Task: estimate the transition-state theory on r²SCAN+rVV10 result for the reaction O-[C3H9Si]* + InCp → O-In* + [C3H9Si]C5H5 (InCp = (cyclopentadienyl)indium) at a full inhibitor layer of (dimethylamino)trimethylsilane (bound by SiMe3(NMe2) + H* → SiC3H9* + C2H7N; 2.5 per nm²) on amorphous HfO2 with 6.7 OH per nm² (1.19 nm² cell, gas at 10 Pa) (remark: not checked against measurements; a higher saddle may lie on the way; from a constrained structure, not a true saddle; one patch of a glass that a learned potential made; with estimated vibrations).
Answer: log10 of the prefactor of the reaction from the adsorbed state in s⁻¹ (250 °C) 12.5 and log10 of the rate constant of the reaction from the adsorbed state in s⁻¹ (250 °C) -13.0

Q: What does transition-state theory on r²SCAN+rVV10 give for the reaction [C6H6N]* + TiI4 → I* + [C6H6N]TiI3* at a full inhibitor layer of aniline (bound by aniline → C6H6N* + ½ H2; 4.5 per nm²), less one molecule per cell, on clean TiN (100) facet (1.78 nm² supercell, gas pressure 10 Pa) (remark: not checked against measurements; with estimated vibrations)?
A: The log10 of the prefactor of the reaction from the adsorbed state in s⁻¹ (400 °C) is 12.3 and the log10 of the rate constant of the reaction from the adsorbed state in s⁻¹ (400 °C) is 6.8.

Task: estimate the transition-state theory on r²SCAN+rVV10 result for the reaction [C4H9S]* + SiH(NMe2)3 → NMe2* + [C4H9S]SiH(NMe2)2 (SiH(NMe2)3 = tris(dimethylamino)silane) at a full inhibitor layer of butanethiol (bound by BuSH → C4H9S* + ½ H2; 6.1 per nm²), less one molecule per cell, on clean (110) facet of W (1.48 nm² supercell, gas pressure 10 Pa) (remark: not checked against measurements; from a constrained structure, not a true saddle; the reference layer relaxed to a lower form; with estimated vibrations).
Answer: log10 of the prefactor of the reaction from the adsorbed state in s⁻¹ (250 °C) 10.3 and log10 of the rate constant of the reaction from the adsorbed state in s⁻¹ (250 °C) -32.0

Q: What does transition-state theory on r²SCAN+rVV10 give for the reaction O-[C3H9Si]* + Ru(EtCp)(dmpd) → O-Ru(EtCp)* + [C3H9Si]dmpd (Ru(EtCp)(dmpd) = (2,4-dimethylpentadienyl)(ethylcyclopentadienyl)ruthenium) at a full inhibitor layer of (dimethylamino)trimethylsilane (bound by SiMe3(NMe2) + H* → SiC3H9* + C2H7N; 2.8 per nm²), less one molecule per cell, on amorphous SiO2 film surface with an areal OH density of 4.1/nm² (1.45 nm² supercell, gas pressure 10 Pa) (remark: not checked against measurements; a higher saddle may lie on the way; from a constrained structure, not a true saddle; one patch of a glass that a learned potential made; the slab has a lower form; with estimated vibrations)?
A: The log10 of the prefactor of the reaction from the adsorbed state in s⁻¹ (250 °C) is 12.9 and the log10 of the rate constant of the reaction from the adsorbed state in s⁻¹ (250 °C) is -13.5.

Q: What does transition-state theory on r²SCAN+rVV10 give for the reaction Hf(NMe2)4 → Hf(NMe2)3* + NMe2* (Hf(NMe2)4 = tetrakis(dimethylamido)hafnium) at a full inhibitor layer of butanethiol (bound by BuSH → C4H9S* + ½ H2; 5.9 per nm²) on clean (100) facet of Cu (1.01 nm² supercell, gas pressure 10 Pa) (remark: not checked against measurements; a surface atom is drawn up, over an unknown barrier; from a constrained structure, not a true saddle; its electronic state is in doubt; with estimated vibrations)?
A: The log10 of the prefactor of the reaction from the adsorbed state in s⁻¹ (250 °C) is 9.9 and the log10 of the rate constant of the reaction from the adsorbed state in s⁻¹ (250 °C) is -30.7.